Calculated properties

With DFT-r2SCAN, we obtain for Dy$_3$Ni$_6$Al$_2$ [Im-3m] a bulk modulus B$_0$ of 110 GPa.
Calculations on CsTi$_2$OTe$_2$ [P4/mmm] with DFT-PBEsol yield a volume of 24 Å³/atom.
Calculations on CaCu2O2 [I41/amd] with DFT-r2SCAN yield a crystal density of 5.07 g/cm³, a formation energy with respect to competing phases of 70 meV atom⁻¹ and an atomisation energy per atom of 4.64 eV per atom.
Calculations on TiSnO$_3$ [R3m] with DFT-r2SCAN yield a crystal density of 5.64 g/cm³, a formation energy with respect to competing phases of 113 meV atom⁻¹ and an atomisation energy per atom of 5.74 eV per atom.